DFT results

HSE06 on r2SCAN geometries run on SnO2 (P42/mnm) with Cl on 3.12% of the O sites (1.7×10²¹ cm⁻³), periodic array of neutral dopants, at the undoped r2SCAN lattice, site symmetry mm2, no spin-orbit coupling (remark: not checked against measurements; another form is close in energy, and other methods may prefer it) finished: EF − EC (undoped host with the same number of electrons in jellium) = 1.672 eV
ωB97X-D3(BJ) run on gas-phase oxidative addition Ru(C2H5)Cp(CO) + CH3OH → RuH(C2H5)(CH3O)Cp(CO) finished: molar activation entropy from infinitely separated reactants along the singlet reaction path at 1 bar and 298 K = -172.1 J/(mol K), zero-point energy correction to the activation enthalpy from separated reactants (singlet pathway) = -2.0 kJ/mol
PBE0-D3(BJ)/SMD//B3LYP-D4 run on hydrolysis of the Ga–P bond in the GaP cluster model Ga(OH)₂(H₂O)-PH₂ by H2O in aqueous solution, hydrolyzed in pure water, 4 more waters included explicitly (remark: this method missed its lab check; the metal has fewer neighbors than in many solids, so may react far more easily than its film; the metal may hold too few waters; ωB97M-V's barriers on metals are below measured ones) finished: Gibbs free energy barrier at 25 °C (largest rise from the reactants or any preceding minimum) = 63.0 kJ/mol, per-bond log10 TST rate (rate in s⁻¹) in water alone at T = 25 °C = 1.8
r2SCAN with HSE06 band edges run on ferroelectric LiNbO3 (R3c), Ce on Li's site, in the growth that favours it most, with chemical potentials relative to the elements of -4.56 eV for Ce and -1.75 eV for Li (remark: not checked against measurements) finished: energy of formation for net charge +3 with the electron chemical potential at the VBM = -9.55 eV, energy of formation for net charge +2 with the electron chemical potential at the VBM = -6.38 eV, energy of formation for net charge +1 with the electron chemical potential at the VBM = -1.99 eV, energy of formation for net charge 0 with the electron chemical potential at the VBM = 2.91 eV, energy of formation for net charge -2 with the electron chemical potential at the VBM = 12.47 eV, midgap formation energy = -2.01 eV
optB88-vdW on rev-vdW-DF2 geometries run on adsorbate-free α-Al₂O₃(0001), ordered monolayer of the phosphonic acid C10H6F17O3P (R-PO(OH)2 → RPO3H* + H*, R = 1H,1H,2H,2H-perfluorodecyl, H* on a surface anion), 3.41 molecules/nm², 2 per cell (remark: not checked against measurements; protons moved, so the layer isn't quite the equation's product; includes a rearrangement of the surface) finished: average reaction energy per adsorbate (uncoated surface and gas as reference, negative = favourable) = -4.76 eV
RPBE//rev-vdW-DF2 run on Ta(NH)Cl* → Ta(HCl)N* on the N-terminated ε-TaN(101̄1) surface (remark: this method puts whole depositions too far uphill) finished: energy of reaction with all species adsorbed separately = 2.50 eV
PBE0-D3(BJ) run on gas-phase reaction InH2(SH) → InH + H2S (remark: not checked against measurements) finished: one-step enthalpic barrier at 298 K = 183.5 kJ/mol, STS − S_reactants at 298 K and 1 bar, single step = 10 J/(mol K)
PBEsol run on ZrO₂ (polar orthorhombic Pca2₁) doped with Mg on 3.12% of the cation sublattice and charge-balanced by vacancies on 1.56% of O sites, (111)-oriented film at +1% epitaxial strain, biaxial, one Zr₃₁MgO₆₃ special quasirandom structure, uniform switching through the Pbcm phase, oxygen ions passing through the cation planes (remark: not checked against measurements) finished: activation barrier for ferroelectric switching = 136.0 meV per formula unit, end-point energy difference of the switching path (final minus initial) at fixed dopant arrangement = -0.6 meV per formula unit, Ps along c (ΔP/2) = 67.0 μC/cm²